With hybrid DFT (HSE06), we obtain for HfGeTe in P4/nmm (cell and coordinates from the r²SCAN meta-GGA) a ballistic conductance per unit area across the (001) plane of 0.0587 ×10¹⁵ S/m², a ballistic conductance per unit area across the (100) plane of 0.316 ×10¹⁵ S/m², a ballistic conductance per unit area across the (110) plane of 0.292 ×10¹⁵ S/m², a ballistic conductance per unit area across the (101) plane of 0.298 ×10¹⁵ S/m² and a ballistic conductance per unit area across the (111) plane of 0.283 ×10¹⁵ S/m². With r2SCAN-D4//ωB97X-D3(BJ), we obtain for the gas-phase dissociative ionization e⁻ + TaCl3(OEt) → TaCl3⁺ + OEt + 2 e⁻ (remark: not checked against measurements; a structure keeps a stray imaginary mode) a thermochemical threshold Eth(0 K) of 11.93 eV. With DFT (r2SCAN), we obtain for diffusion of the interstitial H along the (112)[1-10] symmetric tilt grain boundary in C11b WSi2 (remark: not checked against measurements) a segregation energy of the defect from the WSi2 lattice interior (negative = trapped at the boundary) of -1.10 eV. With PBEsol on r2SCAN geometries, we obtain for manganese diffusing by the vacancy mechanism in Mo2N in I41/amd (substitutional on the Mo site, paired with V_Mo) a m_Mn at the TS of 1.96 μB. With r2SCAN ΔSCF, we obtain for an In atom (neighbours O at 2.04, 2.06, 2.09 and 2.23 Å; H at 1.87 Å; nearest metal Ga at 3.00 Å; 1.87 Å from the defect) at an O vacancy holding one H (charge +1; as H on metal; the missing O was bonded to 3 In; nearest metals In at 2.0 Å, In at 2.1 Å, In at 2.5 Å, Ga at 3.2 Å and In at 3.5 Å) in amorphous oxide of In and Ga in the atomic ratio 1:1 (remark: not checked against measurements; a learned potential made the glass; without the cell's charged background, about 0.2 eV higher per unit of positive charge) an In 3d XPS binding energy shift vs. the mean over In atoms in the defect-free film of 0.14 eV. With DD-PBE0, we obtain for amorphous indium gallium oxide (1:5 In:Ga) with one O replaced by N (O site initially coordinated by four Ga (1.89, 1.93, 2.06, 2.28 Å), Fermi level at the CBM, chemical potentials from ½N2 and ½O2) (remark: a learned potential made the glass; not checked against measurements, and a related check on crystals missed; one site in one model; includes a lasting rearrangement of the glass) a formation energy in charge state +1 of 7.14 eV. With hybrid DFT (HSE06), we obtain for fluorine replacing oxygen in zeta-Nb2O5 (8f Wyckoff site, 2 Nb neighbours, mean distance 1.94 Å) (remark: the host's gap is unsure; this method missed its lab check) an ε(0/+) − Ev of 3.80 eV and an Ec − ε(0/+) of 0.37 eV. Calculations on a neutral As atom interacting with a neutral Sr atom in vacuum (screened-to-unscreened ratio of the internuclear potential, for the lowest state found) with scalar-relativistic r2SCAN (remark: not checked against measurements) yield a screening function at an interatomic distance of 0.7 Å of 0.0241, a screening function at an interatomic distance of 0.8 Å of 0.0166, a screening function at an interatomic distance of 0.9 Å of 0.0120, a screening function at an interatomic distance of 1 Å of 0.00879, a screening function at an interatomic distance of 1.1 Å of 0.00648 and a screening function at an interatomic distance of 1.2 Å of 0.00474. With HSE06 on r2SCAN geometries, we obtain for an O atom (bonded to 2 Ga and 1 Zn; 2.51 Å from the defect) at an O vacancy holding two H (charge 0; as two H on metals; the missing O was bonded to 1 In, 1 Ga and 2 Zn; nearest metals Zn at 1.7 Å, Ga at 1.9 Å, Zn at 2.3 Å, In at 2.4 Å and Zn at 3.5 Å) in amorphous In-Ga-Zn oxide (In:Ga:Zn = 1:3:2) (remark: such values missed their lab check; a learned potential made the glass) a C_Q (e²qQ/h) of ¹⁷O of 4.28 MHz. With harmonic transition-state theory on RPBE//rev-vdW-DF2, we obtain for CHOH* → COH* + H* on the Al-terminated Al3Ta(110) surface a log10(k1/s⁻¹), forward step, T = 200 °C of 4.9, a log10(k1/s⁻¹), forward step, T = 300 °C of 6.5, a log10(k1/s⁻¹), forward step, T = 400 °C of 7.7 and a log10 of the reverse rate coefficient in s⁻¹ per surface site at 300 °C, for unit coverages of the reacting species of 10.4. Calculations on GaN (wurtzite), Sr content 16.7% and Ge content 16.7% of cation sites (stress-free, Ga32Sr8Ge8N48 SQS supercell, one configuration) with DFT (LDA) (remark: the same calculation in r2SCAN+rVV10 missed its lab check) yield an ε∞,⊥ of 6.38 and a high-frequency dielectric constant parallel to the c axis of 6.48. Calculations on lead replacing yttrium in bixbyite Y2O3 (substitutional site 8a, coordination number 6 with O ligands, mean bond length at the site 2.28 Å) with DFT (r2SCAN) yield a Bader charge of the Pb atom in charge state +1 of 2.10 e, a Bader charge of the Pb atom in charge state -1 of 1.31 e, a Bader charge of the Pb atom in charge state -2 of 0.80 e and a Bader charge of the Pb atom in charge state -3 of 0.25 e.